orthorhombic silicon disulfide in No. 72 by rev-vdW-DF2 (remark: doubtful: it relaxed to a cell whose proportions differ from the given one's by over 8%) => shear modulus (Hill average) 7.71 GPa, Young's modulus (Hill average) 20.12 GPa, Poisson's ratio (Hill average) 0.305
CrFePt6 in No. 123, superlattice, 1/1 stacking by LDA => net magnetic moment 0.83 μB per atom
CuHg2BSe2S2 in No. 5, superlattice, 1/1 stacking by mBEEF => formation energy -0.20 eV per atom
GdLuTi4Ir4 in No. 123, superlattice, 1/1 stacking by HSE06 => calculated band gap 0.00 eV
Nb2Mo4Co3Ru3 in No. 25, superlattice, 1/1 stacking by LDA (remark: doubtful: it includes the strain energy of another functional's geometry) => formation energy 0.11 eV per atom
Ge2SeTe in Pm by r2SCAN+rVV10 => reflectance at 589 nm 44.78 %, refractive index at 589 nm 4.552, extinction coefficient at 589 nm 1.466, refractive index at 193 nm 0.941, extinction coefficient at 193 nm 2.177
NaAgCdS2 in No. 156 by PBEsol => volume 21.2 Å³ per atom
Nb2Co2SiGe in No. 26, superlattice, 4/4 stacking by PBEsol => formation energy -0.68 eV per atom
MgNbFeCo in No. 129, superlattice, 1/1 stacking by MACE-MPA-0 (machine-learned potential) => shear modulus (Hill average) 82.26 GPa, Young's modulus (Hill average) 211.9 GPa, Poisson's ratio (Hill average) 0.288, longitudinal speed of sound in a polycrystal 6.315 km/s, transverse speed of sound in a polycrystal 3.446 km/s, elastic Debye temperature 475.9 K
KAu2P in No. 122 by r2SCAN => hole mass (harmonic mean over directions) 0.311 m_e
MgPd3 in No. 59 by PET-OMat-S (machine-learned potential) => volume 15.7 Å³ per atom
UAs2O6 in No. 12 by rVV10 => hole mass (harmonic mean over directions) 1.507 m_e, highest zone-centre vibration of the computed cell 798.6 cm⁻¹